Calculated properties

r2SCAN gives Al2O3 in R-3c (corundum phase, [10-10] compression, transverse and shear stresses relaxed) (remark: not checked against measurements; approximate; only a few wavevectors were tested) a true stress at the onset of the first instability (elastic) of 122.8 GPa and a compressive strain (L0 − L)/L0 at the first loss of stability of 18.5 %.